Computed values

According to GGA-PBE, TaTiZrScO$_8$ [I$\bar{4}$, tetragonal] has a formation energy of -3.14 eV/atom. At the PBE+D3(BJ) level, a neutral B vacancy (site 2 of 5) in B5N2P2As [Cm] (40-atom cell, from the pure elements) (remark: doubtful: it includes the strain energy of another functional's geometry) shows a formation energy of 1.34 eV. According to DFT-LDA, a (11$\bar{2}$0) slab of AlGaNP [R3m, rhombohedral] (5.1 Å film) (remark: doubtful: it includes the strain energy of another functional's geometry) has a surface energy of 0.98 J/m2. According to r²SCAN, a (11$\bar{2}$0) slab of Ga$_3$InAs$_2$Sb$_2$ [P3m1, trigonal] (6.4 Å film) has an electron affinity of 4.52 eV. At the GGA-PBEsol level, a (111)-oriented slab of Cd$_3$Pd (about 7 Å thick) shows a work function of 4.42 eV. According to PET-OMat-S (machine-learned potential), a Sb substitutional on Te ($\mathrm{Sb_{Te}}$) in MoTaSe$_3$Te [P3m1, trigonal] (1 in 4) (remark: doubtful: it includes the strain energy of another functional's geometry) has a substitution energy of 1.08 eV. At the PET-OMAD-S (machine-learned potential) level, Li2CuVS4 [P-42m] (remark: doubtful: the cell and its end members may not have kept one structure) shows an energy of mixing from Cu3VS4 and Li3VS4 in the P-43m structure of -6.100 meV/atom. According to DFT-LDA, a neutral Sn vacancy ($\mathrm{V_{Sn}}$) (next to 6 Ca and 3 Cd) in SnCdCa [P31m, trigonal] (27-atom cell) has a density of states within about 0.4 eV of the Fermi level of 0.243 states/eV per atom. At the HSE03 level, a two-dimensional (2D) nanosheet of Sc$_2$Ge$_2$S$_5$ [P$\bar{3}$m1, trigonal] (2 layers) shows a calculated smallest direct gap of 1.287 eV. At the GGA-PBE level, a (11$\bar{2}$0) slab of Al$_2$NP [P3m1, trigonal] (10.5 Å film) shows a mean distance to the nearest neighbour of 1.989 Å, a distance between the film's outermost nuclei of 9.914 Å and a shortest distance between two atoms of 1.816 Å. According to DFT-LDA, In$_5$As$_3$Sb$_2$ [Cm, monoclinic] (remark: doubtful: it includes the strain energy of another functional's geometry) has a formation energy of -0.12 eV/atom. According to GGA-PBEsol, a S substitutional on N ($\mathrm{S_{N}}$) (site 3 of 4) in MoWN$_2$ [P3m1, trigonal] (1 in 16) has a substitution energy of 1.90 eV. At the PBE+D3 level, Al substituting for Ge (site 2 of 2) in CdGeAs2 [Amm2] (1 in 8) shows a density of states within about 0.4 eV of the Fermi level of 0.290 states/eV per atom. At the GGA-PBE level, neutral H in an interstitial position ($\mathrm{H_{i}}$) in GeSi$_2$N$_4$ [I$\bar{4}$2d, tetragonal] (28-atom cell, from the pure elements) shows a formation energy of 2.30 eV. At the PBE+D3(BJ) level, Cu$_2$STe [P4mm, tetragonal] shows a volume of 18.3 Å³/atom. At the GGA-PBE level, neutral Ag on the Cs site ($\mathrm{Ag_{Cs}}$) (3-fold site) in AgCs$_5$Se$_3$ [P31m, trigonal] (27-atom cell) shows a mean outward shift of the defect site's first shell of neighbours of -0.730 Å and a largest shift of a host atom of 0.757 Å. At the r²SCAN level, a (001) slab of rocksalt HfC (7.0 Å film) (remark: doubtful: it includes the strain energy of another functional's geometry) shows a surface energy of 1.93 J/m2. Experiment gives HfC (phase not stated) a mean surface energy of 2.13 J/m² (1723 K, multiphase equilibrium). At the HSE06@PBE level, a (110) slab of SnSiO$_4$ [C222$_1$, orthorhombic] (15.3 Å film) shows a calculated smallest direct gap of 4.661 eV. At the PBE+D4 level, BiSb5Te5Se [P3m1] shows a volume of 30.7 Å³/atom. At the GGA-PBEsol level, a (100) slab of AlGaN$_2$ [Pmn2$_1$, orthorhombic] (7.9 Å film) shows a surface energy of 2.15 J/m2. At the HSE06@PBE level, γ-InSe [R3m, rhombohedral] shows a calculated smallest direct gap of 0.861 eV. As measured, it has a smallest direct gap of 1.35 eV (rhombohedral). According to r²SCAN, ThYP$_4$ [Pmn2$_1$, orthorhombic] has a density of states within about 0.4 eV of the Fermi level of 0.428 states/eV per atom. According to PET-OMat-S (machine-learned potential), a (11$\bar{2}$0) slab of ZrSiC$_2$ [P6$_3$mc, hexagonal] (6.6 Å film) (remark: doubtful: the cells may differ in a second way, such as a distortion that only some of them made, so their differences needn't come from the stated change) has a surface energy of 1.00 J/m2. According to DFT-LDA, a (010) slab of CuCoSi$_2$ [Pmn2$_1$, orthorhombic] (5.2 Å film) has a work function of 4.89 eV. At the PBE0 level, the (010) surface of SnSiGe [Cm] (8.4 Å film, hydrogen-capped) shows an electron affinity of 2.85 eV. According to GGA-PBEsol, a neutral Li vacancy ($\mathrm{V_{Li}}$) (site 1 of 4) in Li$_4$SiO$_4$ [P$\bar{1}$, triclinic] (54-atom cell, from the pure elements) (remark: doubtful: it includes the strain energy of another functional's geometry) has a formation energy of 4.91 eV. At the GGA-PBEsol level, a (11$\bar{2}$0) slab of MnCdTe$_2$ [P$\bar{3}$m1, trigonal] (8.3 Å film) shows a net magnetic moment of 1.25 μB/atom. According to GGA-PBE, neutral interstitial Ru ($\mathrm{Ru_{i}}$) in marcasite-type RuSb$_2$ (24-atom cell, Sb-rich) has a formation energy of 2.74 eV. At the PET-OMAD-S (machine-learned potential) level, a (110) slab of antifluorite Mg$_2$Si (11.2 Å film) shows a surface energy of 0.89 J/m2. At the MACE-MPA-0 (machine-learned potential) level, CoFe$_2$Mn [Imma, orthorhombic] shows a volume of 11.6 Å³/atom. At the optB88-vdW level, a two-dimensional (2D) nanosheet of CdGeBrCl$_5$ shows a mean electron effective mass of 2.70 m_e. According to r2SCAN+SOC, a two-dimensional (2D) nanosheet of SnTiSSe$_3$ [Pm, monoclinic] (2 layers) has a work function of 5.87 eV.